Calculated properties

When FeCuN (P4/nmm, #129) (at 12 GPa) is calculated with HISS (remark: doubtful), the mean atomic volume is 10.2 Å³ per atom.

When SrAl₂O₄ (Fd-3m, #227) is calculated with r2SCAN (remark: without LO-TO splitting), the ω_max(Γ) is 780 cm-1.

We ran PBEsol on Ba₂ScO₃ (Immm, #71) (-0.75% uniaxial strain along [001]) and found that its average DOS within approximately ±0.2 eV of the Fermi level is 0.136 states/eV per atom, its E(ε) − E(0) is 0.435 meV/atom and its axial stress under uniaxial loading (tensile positive) is -1.048 GPa.

When Cd3ZnSe4 (I-42m) is calculated with Stillinger-Weber (force field), the mean atomic volume is 26.4 Å³ per atom.

We ran PBEsol on Al₂Sn₂Se₃S (Fmm2, #42) and found that its compression modulus is 40 GPa.

We ran revTPSS on InAlPSb (Pmm2, #25) (remark: doubtful: it includes the strain energy of another functional's geometry) and found that its E_f is -0.17 eV atom⁻¹.

When ScRhAu₂ (I4/mmm, #139) is calculated with PET-OMat-S (machine-learned potential), the C44 is 78.22 GPa, the Hill-averaged Poisson ratio is 0.322, the isotropic aggregate V_P is 4.192 km/s, the v_t (polycrystal) is 2.150 km/s and the Debye temperature from elastic constants is 278.8 K.

We ran HISS on YNiAs (P-6m2, #187) and found that its mean atomic volume is 18.0 Å³ per atom.

We ran PBEsol on MgV₂S₆ (C2/m, #12) and found that its minimum optical phonon frequency ω_min at the Γ point (imaginary modes negative) is 77.54 cm-1.

When Zr₂AuAg (Cmmm, #65) is calculated with r2SCAN, the E_f is -0.27 eV atom⁻¹.

We ran PBEsol on Pd₂AgSn₂ (P-3m1, #164) and found that its average DOS within approximately ±0.2 eV of the Fermi level is 0.304 states/eV per atom.

We ran HSE06 on ZrMnCoGe (F-43m, #216) (+3% biaxial strain in the (001) plane, other dimensions held) and found that its theoretical E_gap is 1.01 eV.